Within r²SCAN+rVV10, from the elastic constants, K2SnAs2 [Ibam] is found to have a compressional wave speed in the polycrystal of 3.10 km s⁻¹, a polycrystalline shear wave velocity vs of 1.53 km s⁻¹ and an elastic Debye temperature of 154 K. Within r²SCAN, from the elastic constants, BaB2S4 [I422] is found to have a compressional wave speed in the polycrystal of 4.86 km s⁻¹, a polycrystalline shear wave velocity vs of 2.70 km s⁻¹ and an elastic Debye temperature of 309 K. CaGaAlAs2 [R3m] was studied in r²SCAN+rVV10, from the elastic constants, where its compressional wave speed in the polycrystal equals 5.45 km s⁻¹, its polycrystalline shear wave velocity vs equals 3.26 km s⁻¹ and its elastic Debye temperature equals 375 K. CaCd2Sb2 [P-3m1] was studied in r²SCAN+rVV10, from the elastic constants, where its compressional wave speed in the polycrystal equals 3.61 km s⁻¹, its polycrystalline shear wave velocity vs equals 1.98 km s⁻¹ and its elastic Debye temperature equals 214 K.